{"compound": "ordered Ga0.5Al0.5Te", "space_group": "P-6m2, hexagonal", "method": "HSE", "calculated band gap [eV]": 1.2}
{"compound": "MgAu6In", "space_group": "I4/mmm", "method": "r²SCAN", "states at the Fermi level per eV per atom of its element (Au 5d)": 0.088, "states at the Fermi level per eV per atom of its element (In 5s)": 0.15, "states at the Fermi level per eV per atom of its element (In 5p)": 0.48}
{"compound": "Ba2ZnGa3", "space_group": "Cm", "method": "r²SCAN", "plasma frequency [eV]": 3.19, "rms Fermi velocity [×10⁵ m/s]": 4.46, "resistivity times mean free path [×10⁻¹⁶ Ω m²]": 23.0, "lowest plasma frequency [eV]": 2.96, "highest plasma frequency [eV]": 3.33, "resistivity times mean free path along best axis [×10⁻¹⁶ Ω m²]": 20.7}
{"compound": "sodalite-type BGa3Ge3H4Na4O12", "method": "r²SCAN", "electrons per atom (filled shells, Ga 4s)": 0.5, "band centre from the valence band top (filled shells, Ga 4s) [eV]": -5.20, "electrons per atom (filled shells, Ga 4p)": 0.8, "band centre from the valence band top (filled shells, Ga 4p) [eV]": -2.77, "electrons per atom (filled shells, Ge 4s)": 0.5, "band centre from the valence band top (filled shells, Ge 4s) [eV]": -6.35}